Computed values

Task: estimate the GGA-PBEsol result for Cu4PtNi2Al (No. 166) (under 6 GPa).
Answer: change in cell volume -2.936 %

Task: estimate the GGA-PBEsol result for TiTaO4 (No. 115) (under 8 GPa).
Answer: change in cell volume -3.775 %